According to hybrid DFT (HSE06), a (010) film of PtPd4Bi (about 8 Å thick (on the ordered crystal's own axes), with Ni for the outermost Pd) has a density of states within about 0.2 eV of the Fermi energy of 0.350 states/eV per atom, a spin polarisation near the Fermi level of 1.60 % and a largest single-site spin moment (m_max) of 0.971 Bohr magnetons.
At the DFT (r2SCAN) level, Zn_Al (site 1 of 4) in SrLa3Al8 [P3m1] (1 in 24) shows an a of 5.788 angstrom, a cell parameter along the c axis of 9.352 angstrom, an average distance from the dopant site to its 6 nearest neighbors of 2.855 angstrom and a volumetric strain based on volume per atom of -0.357 %.
At the r2SCAN+D3(BJ) level, VSn2TaTe5Se3 [Pm] (remark: doubtful) shows a ΔE_mix vs. P2/m VSn2TaSe8 and P2/m VSn2TaTe8 of 31.51 meV atom⁻¹.
According to DFT (r2SCAN), neutral v_Al (site 1 of 3) in Ag7Al3 [P1] (30-atom cell) has a density of states within about 0.4 eV of the Fermi energy of 0.277 states/eV per atom.
According to hybrid DFT (HSE06), Se_S (4-fold site) in BaCo2S3 [Cmcm] (1 in 12) (remark: doubtful: it includes the strain energy of another functional's geometry) has a substitutional energy of -1.55 eV.
At the r2SCAN+D3(BJ)-ATM level, the (110) facet of RuPt [P4/nmm] (7.6 Å film) shows a work function φ of 5.29 eV.
At the vdW-DF-cx level, the (101) facet of KRh2P2 [I4/mmm] (11.1 Å film) shows a work function φ of 4.24 eV.
At the hybrid DFT (HSE06) level, the (111) facet of WMo [Fd-3m] (10.9 Å film) shows a computed bandgap energy of 0.00 eV.
According to PET-MAD-S 1.6+D3(BJ) (machine-learned potential), Sb substituting for Pb in LiGaPb2O6 [P-31m] (1 in 6) has a substitutional energy of -3.42 eV.
According to hybrid DFT (HSE06), the (100) facet of Sn2Ge3C [Imm2] (3.9 Å film) (remark: doubtful: it includes the strain energy of another functional's geometry) has a surface energy γ of 0.52 J/m².
According to hybrid DFT (HSE06), CsRbMgCrH6 [P3m1] has a volume of 17.0 Å³/atom.
At the r2SCAN-L level, Al substituting for Si in TiNb2Si2 [P4/mbm] (1 in 12) (remark: doubtful: it includes the strain energy of another functional's geometry) shows a substitutional energy of 0.74 eV.
According to DFT (r2SCAN), Nb6VPt [I4/mmm] has a ΔHf of -0.18 eV/atom.
According to DFT (PBEsol), Mo substituting for Cr (site 2 of 2) in Cr4AuGeC2 [P-6m2] (1 in 16) has a density of states within about 0.4 eV of the Fermi energy of 0.976 states/eV per atom, a total spin magnetic moment of the cell of 0.065 Bohr magnetons and a largest single-site spin moment (m_max) of 0.190 Bohr magnetons.
At the MACE-MPA-0+D3(BJ) (machine-learned potential) level, Sr2ZnO2I2 [I4/mmm] shows a bulk modulus K of 35 GPa.
At the PET-OMAD-S (machine-learned potential) level, Si_As (8-fold site) in La2Ir4InAs3 [P-4m2] (1 in 12) shows a substitutional energy of -0.37 eV.
At the r2SCAN+D4 level, S_N (site 3 of 7) in In3GaAl3N7 [R3m] (1 in 21) shows a substitutional energy of 0.93 eV.
According to BEEF-vdW, the (100) facet of TaW5 [C2/m] (14.3 Å film) has a computed bandgap energy of 0.00 eV.
At the hybrid DFT (HSE06) level, LaZrNi4Ga2 [P-6m2] shows a density of states within about 0.4 eV of the Fermi energy of 0.514 states/eV per atom.
According to DFT (r2SCAN), a sheet of Cu2MoCl6 [R3] (1 layer) has a work function φ of 6.00 eV.
According to DD-r2SCANH, a neutral Mg vacancy in MgMn2Cl6 [C2/m] (36-atom cell) (remark: not the ground state) has a computed maximum gap around the Fermi energy of 3.000 eV, a computed electronic gap between occupied and empty levels of 2.364 eV, a total spin magnetic moment of the cell of 38 Bohr magnetons and a largest single-site spin moment (m_max) of 4.648 Bohr magnetons.
According to DFT (r2SCAN), the (110) facet of FrK2As [Fm-3m] (5.9 Å film) has a surface energy γ of 0.18 J/m².
According to evGW0@r2SCAN, Te_Si (6-fold site) in benitoite-type BaSi4O9 (1 in 8) has a computed maximum gap around the Fermi energy of 5.513 eV and a computed electronic gap between occupied and empty levels of 5.513 eV.
According to DFT (r2SCAN), neutral v_Sc (next to 3 Ga and 4 Pd) in Sc4PdGa3 [Pmm2] (32-atom cell) has a density of states within about 0.4 eV of the Fermi energy of 0.706 states/eV per atom.